rhombohedral NbTaS4 in R3m, no. 160, 1 + 1 superlattice
functional: r2SCAN+D3(BJ)
mean density of states in a window of roughly ±0.4 eV centred on EF: 0.543 states/eV per atom

InS in Fm-3m
functional: HSE
mean density of states in a window of roughly ±0.4 eV centred on EF: 0.389 states/eV per atom

BaSr3In4As4 in I4mm
functional: r²SCAN
mean density of states in a window of roughly ±0.4 eV centred on EF: 0.286 states/eV per atom

orthorhombic CdPt2Ca2 in Immm, no. 71
functional: GGA-PBEsol
mean density of states in a window of roughly ±0.4 eV centred on EF: 0.404 states/eV per atom

orthorhombic PbRh5 in Cmmm, no. 65
functional: r²SCAN
mean density of states in a window of roughly ±0.4 eV centred on EF: 1.246 states/eV per atom

tetragonal CdKTlO2 in I4mm, no. 107
functional: r²SCAN
hole effective mass (harmonic mean over directions): 0.599 m₀

Te2Se, atomically thin sheet, two layers, parallel, Te over Se
functional: HSE12s
remark: doubtful
IP: 5.85 eV

NiAs-type SnIr
functional: r²SCAN
optical reflectivity at a wavelength of 589 nm: 59.77 %
real part of the complex refractive index at 589 nm: 2.146
extinction coefficient k at 589 nm: 3.382
real part of the complex refractive index at 193 nm: 1.558
extinction coefficient k at 193 nm: 2.511